| Crystal | Space group | System | Method | Remark | Result | experimental value |
|---|---|---|---|---|---|---|
| cubic Rh7In | Fm-3m | - | HSEsol | without LO-TO splitting | highest optical phonon frequency at Γ 270 cm^-1 | - |
| hexagonal MgCN2 | P63/mmc | under +6.75% shear between [1-100] and [0001] | DFT-r2SCAN | - | theoretical E_gap 4.24 eV | - |
| tetragonal Cs2CaCl2I2 | I4/mmm | - | MACE-MPA-0 (machine-learned potential) | without LO-TO splitting | highest optical phonon frequency at Γ 211 cm^-1 | - |
| TaNi5 | Cmmm | -2.25% biaxial strain in the (001) plane | EAM (force field) | - | E_strain 10.03 meV/atom; average in-plane normal stress (+ tensile, − compressive) -6.401 GPa | - |
| orthorhombic Ag2ZnSiS2Se2 | Fmm2 | - | PET-OMAD-S (machine-learned potential) | - | bulk modulus B 65 GPa | - |
| LiSr2AgO4 | P4/mmm | +1.5% uniaxial strain along [001] | DFT-PBEsol | - | cell volume per atom 13.8 A^3/atom | - |
| rhombohedral Al2S3 | R-3 | - | DFT-PBEsol | - | theoretical smallest direct gap 2.348 eV | Al2S3 (α, P61): band gap 4.1 eV (300 K) |
| V2Ni | Fmmm | - | DFT (LDA) | - | N(E) within ~0.2 eV of EF 0.997 states/eV per atom; average band velocity magnitude at EF 3.350 10⁵ m/s | - |
| Ga3AlAs4 | Cm | on the lattice of Ga3AlP4 | DFT-r2SCAN | without LO-TO splitting | highest optical phonon frequency at Γ 411 cm^-1 | - |
| monoclinic PbCd2SeTe2 | Cm | +0.75% [010] uniaxial strain | DFT-r2SCAN | - | longest Te–X distance (X = first-shell neighbor) 3.104 Å; average lateral strain -0.259 % | - |
| monoclinic VMoNbS6 | Cm | biaxially strained by -1% in the (001) plane | DFT (LDA) | - | N(E) within ~0.2 eV of EF 0.372 states/eV per atom; E_strain 2.637 meV/atom; average in-plane normal stress (+ tensile, − compressive) -2.804 GPa | - |
| tetragonal LaRhAu2 | I4/mmm | - | DFT-HSE06 | without LO-TO splitting | highest optical phonon frequency at Γ 156 cm^-1 | - |
| cubic Ra2ZnTeO6 | Fm-3m | - | DFT-PBEsol | - | effective mass of electrons 0.14 m_0 | - |
| rhombohedral ordered In0.2Ga0.8P0.2As0.8 | R3m | biaxially strained by +1.5% in the (0001) plane | DFT-HSE06 | - | theoretical E_gap 0.82 eV | - |
| monoclinic V4Pt | C2/m | - | DFT-r2SCAN | - | minimum optical phonon frequency ω_min at the Γ point (imaginary modes negative) 104.7 cm^-1 | - |
| As5P3 | P3m1 | - | optPBE-vdW | - | N(E) within ~0.4 eV of EF 0.102 states/eV per atom; maximum phonon frequency at Γ (simulation cell) 387.8 cm^-1; alloy formation energy referenced to the P-3m1 phases of phosphorus and arsenic 33.93 meV/atom | - |
| rhombohedral AlCl3 | R-3 | - | DFT (LDA) | - | minimum optical phonon frequency ω_min at the Γ point (imaginary modes negative) 121.0 cm^-1 | - |
| tetragonal Sc2CoIn | P4/mmm | biaxially strained by -1% in the (100) plane | v2-sregTM | - | magnetic moment per atom 0.22 Bohr magnetons per atom | - |
| tetragonal CsSr2F5 | I4/mmm | - | DFT-r2SCAN | doubtful | orientationally averaged effective hole mass (harmonic average) 3.543 m_0 | - |
| BeH2 | I-42d | -3.6% uniaxial strain along [100], other dimensions held | mBJ | - | theoretical smallest direct gap 7.707 eV | - |
| Ga2Al2PSb3 | R3m | - | DFT-PBEsol | - | N(E) within ~0.2 eV of EF 0.045 states/eV per atom; GH 30.76 GPa; Hill-averaged Young's modulus 78.21 GPa; c11 99.84 GPa; c12 36.69 GPa; c13 31.09 GPa | - |
| cubic Pb2ScNbO6 | - | - | PET-OMat-S (machine-learned potential) | - | cell volume per atom 13.9 A^3/atom | - |
| tetragonal TiPd2 | I4/mmm | +3% [100] uniaxial strain | DFT-HSE06 | - | N(E) within ~0.2 eV of EF 0.362 states/eV per atom; average band velocity magnitude at EF 4.810 10⁵ m/s; uniaxial stress (+ tensile, − compressive) -1.100 GPa | - |
| ZnZrNi2 | P4/mmm | - | SevenNet-l3i5 (machine-learned potential) | - | E_form -0.32 eV atom⁻¹ | - |